Calculations on Ga$_{3}$TlCs$_{2}$F$_{12}$ [R$\bar{3}$m, rhombohedral] with r²SCAN + SOC yield a band gap E$_{g}$ including spin-orbit coupling (r2SCAN) of 5.20 eV.
Calculations on BaSbSe2F [P-1] with r²SCAN + SOC yield a band gap E$_{g}$ including spin-orbit coupling (r2SCAN) of 1.36 eV.
With r²SCAN + SOC, we obtain for LaTaON2 [Pmc21] a band gap E$_{g}$ including spin-orbit coupling (r2SCAN) of 1.45 eV. When LaTaON2 (phase not stated) is measured, the optical gap is 2.0 eV (powder, diffuse reflectance onset).
With r²SCAN + SOC, we obtain for BeRaH$_{4}$ [Ama2, orthorhombic] a band gap E$_{g}$ including spin-orbit coupling (r2SCAN) of 4.06 eV.
With r²SCAN + SOC, we obtain for Cd$_{2}$MgCs$_{2}$Te$_{4}$ [C2/m, monoclinic] a band gap E$_{g}$ including spin-orbit coupling (r2SCAN) of 1.91 eV.
With r²SCAN + SOC, we obtain for C6H13Cl2NO2PtS [P-1] a band gap E$_{g}$ including spin-orbit coupling (r2SCAN) of 3.38 eV.
With r²SCAN + SOC, we obtain for C10H10Cl2Cr2N2O6 [P21/c] a band gap E$_{g}$ including spin-orbit coupling (r2SCAN) of 2.82 eV.
With r²SCAN + SOC, we obtain for BaS3O9 [P21] a band gap E$_{g}$ including spin-orbit coupling (r2SCAN) of 3.41 eV.
Calculations on C$_{12}$H$_{10}$CdCl$_{2}$N$_{2}$O$_{6}$ [P2$_{1}$/c, monoclinic] with r²SCAN + SOC yield a band gap E$_{g}$ including spin-orbit coupling (r2SCAN) of 3.61 eV.
Calculations on CoSrIO$_{6}$ [P312, trigonal] with r²SCAN + SOC yield a band gap E$_{g}$ including spin-orbit coupling (r2SCAN) of 2.18 eV.
Calculations on U$_{3}$ThTl$_{2}$O$_{12}$ [R$\bar{3}$m, rhombohedral] with r²SCAN + SOC yield a band gap E$_{g}$ including spin-orbit coupling (r2SCAN) of 1.75 eV.
With r²SCAN + SOC, we obtain for C$_{13}$H$_{16}$Ru [P$\bar{1}$, triclinic] a band gap E$_{g}$ including spin-orbit coupling (r2SCAN) of 3.37 eV.